Simulation summary

A gallium substitutional on silicon in quartz (SiO2) (No. 154) (charge -1, atom: Si with 4 O at 1.58 to 1.63 Å, 3.1 Å from the defect) was studied in HSE06 ΔSCF on r²SCAN geometries (remark: such values missed their lab check; the frozen core may make Si's shifts 10 to 20% too large), where its Si 2p XPS chemical shift relative to the defect-free host equals -1.38 eV. Within rev-vdW-DF2 on r²SCAN+rVV10 geometries, the reaction Si-O + HF → Si-F + H-O of one molecule with one Si-O bond in Si32P4O74 model of phosphosilicate glass with one phosphorus atom per eight silicon atoms (averaged over 3 representative bonds) (remark: barely checked against measurements; the glass is a bond-switching model; probably about 0.2 eV too low, to judge by coupled cluster on molecules; at some sites a higher saddle may lie on the way) is found to have a reaction barrier measured from the free molecule and the empty glass of 1.15 eV and an E_a (from the molecule's lowest state next to the bond) of 1.59 eV. one Li atom on free-standing monolayer 1T-PtSe2 with two Se vacancies, one in each face and as close as they can be was studied in HSE06+rVV10 on r²SCAN+rVV10 geometries (remark: not checked against measurements; may not be converged), where its barrier to cross the sheet from its landing position equals 0.95 eV. An In atom (bonded to 5 O; 3.61 Å from the defect) at an O vacancy holding one H (charge +1; as H on metal; the missing O was bonded to 3 In; nearest metals In at 2.0 Å, In at 2.3 Å, In at 2.4 Å, In at 3.1 Å and In at 3.6 Å) in amorphous 10:1:1 indium-gallium-zinc oxide was studied in DFT (r2SCAN) (remark: not checked against measurements; a learned potential made the glass; without the cell's charged background, about 0.2 eV higher per unit of positive charge; with the core hole its sign may differ), where its initial-state chemical shift of the In 1s binding energy from its mean in the defect-free film equals -0.14 eV and its initial-state chemical shift of the In 1s XPS binding energy from the same atom's defect-free value equals -0.16 eV. the gas-phase reaction WCl2(OH)4 → WCl(OH)4 + Cl was studied in a collision-limit estimate on r²SCAN-D4//PBE0-D3(BJ) (remark: not checked against measurements), where its upper-limit estimate of log10(k_∞ / s⁻¹) at T = 200 °C equals -15.0, its upper-limit estimate of log10(k_∞ / s⁻¹) at T = 300 °C equals -9.5 and its upper-limit estimate of log10(k_∞ / s⁻¹) at T = 400 °C equals -5.6. the product complex of the gas-phase reaction Hf(MeCp)2(CH3)2 + HOSiH2OSiH2OH → Hf(OSiH2OSiH2OH)(MeCp)(CH3)2 + MeCpH (singlet; second reactant: a molecular model of a pair of neighbouring silanols; surface modeled: silica; MeCpH: 1-methylcyclopentadiene) was studied in ωB97X-D3(BJ), where its H–C distance (bond formed in the reaction) equals 1.10 Å and its H-C MBO (bond formed on reaction) equals 0.90. S-doped Pd(111) (one substitutional dopant, site 2.3 Å below the surface) (S moves off-site on relaxation) was studied in RPBE on rescaled rev-vdW-DF2 geometries (remark: the same calculation in rev-vdW-DF2 missed its lab check on pure metals), where its reaction energy for substituting S for Pd, consuming H2S(g) and releasing H2(g) and Pd(s) equals 0.24 eV and its segregation energy relative to the equivalent site 4.5 Å below the surface (negative if this site is favored) equals -0.21 eV. Within ωB97M-V/SMD//B3LYP-D4, the second transition state in the aqueous cleavage of the Si-Cl bond of SiCl3-Cl by HF2⁻ (3 further explicit waters, etchant at 1 mol/L, associative path; at this point: Si-Cl breaks) is found to have a Wiberg index of the scissile Si–Cl bond to the leaving group of 0.27, a central Si atomic charge (IAO) of 1.37 e and a partial charge on the leaving chlorine from intrinsic atomic orbital analysis of -0.66 e. A Cl atom (in Cl4Mo; bonded to Mo; one of 4 alike) of the adsorbed product of the step N-H* + MoCl5 → N-MoCl4* + HCl on β-Si3N4(0001) slab terminated by 6.0 NH2 and 6.0 NH per square nanometer of surface (adsorption density 0.67 nm⁻²) was studied in HSE06 ΔSCF on r²SCAN+rVV10 geometries (remark: not checked against measurements; the product may have lower forms), where its chemical shift ΔE_b of the chlorine 2p3/2 binding energy relative to chlorine bonded to hydrogen in HCl vapour equals -5.65 eV. a neutral N atom interacting with a neutral Sc atom in vacuum (putative electronic ground state) was studied in scalar-relativistic r²SCAN, where its highest occupied molecular orbital (HOMO) energy at r = 0.1 Å equals -2.15 eV, its highest occupied molecular orbital (HOMO) energy at r = 0.125 Å equals -4.24 eV, its highest occupied molecular orbital (HOMO) energy at r = 0.15 Å equals -4.36 eV, its highest occupied molecular orbital (HOMO) energy at r = 0.2 Å equals -4.53 eV, its highest occupied molecular orbital (HOMO) energy at r = 0.25 Å equals -4.58 eV and its highest occupied molecular orbital (HOMO) energy at r = 0.3 Å equals -4.58 eV. Si-Ge cleavage by aqueous HF/HCl in a Si(GeH3)(OH)2-GeH3 cluster representing SiGe (explicit solvation by 3 extra waters, 1 molar etchant in preassociated form, associative channel) was studied in ωB97M-V/SMD//B3LYP-D4 (remark: this method missed its lab check; ωB97M-V's barriers for Ge and SiGe are far above those from measured etch rates), where its gas-phase electronic term ΔE‡_gas of the Gibbs energy of activation at 25 °C equals 18.5 kJ/mol, its continuum solvation contribution to the Gibbs energy of activation at 25 °C equals -27.2 kJ/mol, its ZPE contribution to ΔG‡ at 25 °C equals 19.1 kJ/mol, its thermal enthalpy term ΔH‡_therm of the Gibbs energy of activation at 25 °C equals -1.9 kJ/mol and its entropic contribution (−TΔS‡) to the Gibbs free energy of activation at 25 °C equals 58.4 kJ/mol. An O atom (bonded to 2 In, 1 Ga and 1 Zn; 2.94 Å from the defect) at an O vacancy (charge +2; the missing O was bonded to 2 In and 2 Ga; nearest metals Ga at 2.0 Å, Ga at 2.3 Å, In at 2.5 Å, In at 2.5 Å and Ga at 3.0 Å) in a-InGaZnO4 obtained at a quenching rate of 3 K ps⁻¹ was studied in DFT (r2SCAN) (remark: not checked against measurements; a learned potential made the glass; without the cell's charged background, about 0.2 eV higher per unit of positive charge; with the core hole its sign may differ), where its initial-state chemical shift of the O 1s binding energy from its mean in the defect-free film equals 0.43 eV and its initial-state chemical shift of the O 1s XPS binding energy from the same atom's defect-free value equals 0.15 eV. Within RPBE + transition-state theory with r²SCAN vibrations, Li_Al-V_Al pair in cubic Al3Li (No. 221) (remark: the same calculation in r2SCAN missed its lab check on diffusion in compounds) is found to have a log₁₀ of the defect's own diffusivity (cm²/s, not multiplied by defect concentration) at 300 °C of -7.9. tetragonal (P42/nmc) ZrO2 with Ba on 3.12% of the cation sites and Nb on 6.25% of the cation sites (stress-free, one quasi-random Zr29Nb2BaO64 cell) was studied in DFT (r2SCAN) (remark: not checked against measurements; the tetragonal cell is distorted, and is tetragonal only on average), where its shortest lattice parameter of the pseudocubic cell equals 5.113 Å, its length of the middle pseudocubic axis equals 5.125 Å and its largest pseudocubic lattice parameter equals 5.267 Å. The reaction SiH3CH3(g) → SiH2CH3* + H* (dissociative adsorption) at the two atoms of the upper terrace's last dimer (bare Si and bare Si) on bare Si(001)-(2×1) surface with rebonded SB steps (periodic surface cell, 4.73 nm²) was studied in r²SCAN+rVV10 (remark: this method missed its lab check on barriers; a structure isn't fully relaxed; the steps were kept buckled, though a level form with spins is lower in some methods), where its activation energy from the adsorbed state equals 0.21 eV and its overall activation energy, largest rise from any state to a later one equals 0.21 eV. Within ωB97M-V//ωB97X-D3(BJ), the bimolecular gas-phase exchange TiBr4 + BCl3 → TiBr3Cl + BBrCl2 (remark: not checked against measurements) is found to have an enthalpy of reaction at 298 K of 11.2 kJ/mol, a Δ_rG(100 °C, 1 bar) of 2.0 kJ/mol, a Δ_rG(200 °C, 1 bar) of -0.7 kJ/mol, a Δ_rG(300 °C, 1 bar) of -3.5 kJ/mol and a Δ_rG(400 °C, 1 bar) of -6.4 kJ/mol.